Within HSE06+D3, C5Cl3BrOS (P21/c) is found to have a calculated smallest valence-to-conduction band gap at the same k-point of 3.829 eV.
Within DFT (PBEsol), trigonal HgAsSb (P3m1, No. 156) (remark: without LO-TO splitting) is found to have a top zone-centre optical mode of 173 1/cm.
Within TASK, orthorhombic Cd4ZnS4Te (Imm2, No. 44) is found to have an electron effective mass of 0.20 m0.
Y2MnRu2 (Immm) was studied in MACE-MPA-0 (machine-learned potential), where its formation energy from the elements equals -0.27 eV/atom.
Within DFT-LDA, orthorhombic TlNa4Cl5 (Immm, No. 71) is found to have a volume per atom of 22.6 Å³ per atom.
Within B1WC, tetragonal Sr4MgO5 (I4/m, No. 87) is found to have a calculated bandgap energy of 4.89 eV.
Mg4PdCu2 (R-3m) was studied in BEEF-vdW, where its formation energy from the elements equals -0.24 eV/atom.
Within WC, C49 TiSi2 (Cmcm) (remark: doubtful: it includes the strain energy of another functional's geometry) is found to have a formation energy from the elements of -0.64 eV/atom. In experiments on TiSi2 (orthorhombic, Fddd), the formation enthalpy is -42.9 kcal/mol.